{"formula": "sodium beryllate", "sg": "C2/m", "case": "(011) face", "xc": "DFT (r2SCAN)", "surface energy [J/m2]": 0.45}
{"formula": "HgBeSe2", "sg": "Pna21", "xc": "r2SCAN+rVV10", "net magnetic moment [μB/atom]": 0.00}
{"formula": "PbTlOF", "sg": "Pbcm", "xc": "r2SCAN+rVV10", "volume [Å³/atom]": 19.8}
{"formula": "Pt3Zn5Sn2", "sg": "P63/mmc", "xc": "DFT (r2SCAN)", "formation energy [eV/atom]": -0.44}
{"formula": "GaLaSiO₅", "sg": "C2/c", "case": "no spin", "xc": "DFT (r2SCAN)", "formation energy [eV/atom]": -3.02}
{"formula": "InY₃BaSi₂", "sg": "Pmc2₁", "xc": "DFT (PBEsol)", "volume [Å³/atom]": 27.0}
{"formula": "Cd₄Mg₂Ge₃", "sg": "Immm", "xc": "r2SCAN+rVV10", "volume [Å³/atom]": 22.2}
{"formula": "BVO", "sg": "Ama2", "xc": "DFT (r2SCAN)", "density [g/cm³]": 5.03, "cohesive energy [eV/atom]": 5.01, "experimental value": "BiVO4 (pucherite, Pbcn): density = 6.63 g/cm³ (calculated from unit cell, X-ray)"}
{"formula": "Cu3In2Sb4", "sg": "Pbca", "xc": "r2SCAN+rVV10", "density [g/cm³]": 7.58, "energy above competing phases [meV/atom]": 163, "cohesive energy [eV/atom]": 3.13, "states at Fermi level [per eV per atom]": 0.42}
{"formula": "AlInMgSiAs₄", "sg": "I-4", "xc": "hybrid DFT (HSE06)", "theoretical least direct gap [eV]": 1.95, "density [g/cm³]": 4.20, "energy above competing phases [meV/atom]": 5}
{"formula": "Fe₆Cu₁₆O₁₇", "sg": "C2", "xc": "hybrid DFT (HSE06)", "theoretical band gap [eV]": 2.09}
{"formula": "V2OCl4", "sg": "P-1", "xc": "r2SCAN+U+rVV10", "formation energy [eV/atom]": -1.69}
{"formula": "tetragonal BaC2", "sg": "I4/mmm", "xc": "the RPA on two polymorphs", "correction by the RPA to the energy above the start [meV per atom]": 0.0, "energy above the start by the RPA [meV per atom]": 0.0, "lowering by the RPA of the energy above the start [meV per atom]": 0.0}
{"formula": "BeV₆Nb₂B₄", "sg": "I4/mcm", "xc": "DFT (r2SCAN)", "net magnetic moment [μB/atom]": 0.00}
{"formula": "Co₂Li₂Na₄O₅", "sg": "P4₂/mnm", "xc": "hybrid DFT (HSE06)", "theoretical least direct gap [eV]": 3.25, "density [g/cm³]": 2.87, "energy above competing phases [meV/atom]": 146}
{"formula": "Al₇Ag₃O₁₂", "sg": "P-31m", "xc": "DFT (r2SCAN)", "net magnetic moment [μB/atom]": 0.00}